Task: estimate the HSE06 result for B on Si's site next to interstitial F in 4H-SiC [P63mc] (4H polytype, charge -1, spin 1/2, on the quasi-cubic site of Si, about C1 symmetry, nucleus: Si with 4 C at 1.83 to 1.89 Å, 4.29 Å from the atom with the most spin) (remark: this charge is never the stable one).
Answer: integrated spin magnetization in the atom's Voronoi volume 0.015 electrons, s contribution to the site's PAW-sphere spin magnetisation 0.003 electrons, p-orbital spin population in the atom's PAW sphere 0.009 electrons and d-orbital spin population in the atom's PAW sphere 0.001 electrons

Task: estimate the r²SCAN on HSE06 geometries result for the complex formed by an interstitial H atom and substitutional Y on the Hf site in zircon-type hafnium silicate (charge +1, spin 1/2, about C1 symmetry, nucleus: Si with 4 O at 1.60 to 1.68 Å, 1.68 Å from the atom with the most spin).
Answer: integrated spin magnetization in the atom's Voronoi volume -0.010 electrons

Task: estimate the DD-PBE0 on HSE06 geometries result for Bi on Ge's site next to a vacancy of Ge in diamond-cubic Ge [Fd-3m] (at the measured lattice, charge 0, spin 1/2, about Cs symmetry, nucleus: Ge with 3 Ge at 2.44 to 2.45 Å and 1 Bi at 2.76 Å, 4.58 Å from the atom with the most spin, mean of 2 alike) (remark: probably depends on the cell's size; sensitive to the k-mesh).
Answer: integrated spin magnetization in the atom's Voronoi volume 0.029 electrons

Task: estimate the PBEsol on HSE06 geometries result for the complex formed by substitutional Y on the Zr site and substitutional C on the O site in ordered Hf0.5Zr0.5O2 [#7] (polar orthorhombic phase, Hf and Zr in alternate (001) planes, charge +2, spin 1/2, on the O site with 2 Hf and 2 Zr at a mean 2.19 Å, about C1 symmetry, nucleus: Y with 7 O at 2.11 to 2.82 Å, part of the defect, 3.3 Å from the atom with the most spin).
Answer: integrated spin magnetization in the atom's Voronoi volume -0.001 electrons

Q: What does DD-PBE0 on HSE06 geometries give for Pt on In's site in zinc-blende InP [F-43m] (charge +1, spin 1, about Cs symmetry, nucleus: In with 4 P at 2.55 to 2.61 Å, 4.17 Å from the atom with the most spin) (remark: the ground state is unsure)?
A: The integrated spin magnetization in the atom's Voronoi volume is 0.026 electrons.

Q: What does HSE06 give for La on Hf's site next to Nb on Hf's site in monoclinic HfO2 [P21/c] (charge +1, spin 1/2, about C1 symmetry, nucleus: Hf with 7 O at 2.02 to 2.22 Å, 2.22 Å from the atom with the most spin)?
A: The integrated spin magnetization in the atom's Voronoi volume is -0.005 electrons and the d-orbital spin population in the atom's PAW sphere is -0.004 electrons.

Task: estimate the r²SCAN on HSE06 geometries result for Y on Al's site next to Zr on Al's site in wurtzite AlN [P63mc] (charge -1, spin 1, about Cs symmetry, nucleus: Zr with 5 N at 2.10 to 2.79 Å, part of the defect and with the most spin) (remark: sensitive to the k-mesh).
Answer: integrated spin magnetization in the atom's Voronoi volume 0.889 electrons

Task: estimate the DD-PBE0 on HSE06 geometries result for substitutional Cd on the Ga site in wurtzite gallium nitride (charge 0, spin 1/2, about Cs symmetry, nucleus: Cd with 4 N at 2.14 to 2.26 Å, part of the defect, 2.26 Å from the atom with the most spin).
Answer: integrated spin magnetization in the atom's Voronoi volume 0.040 electrons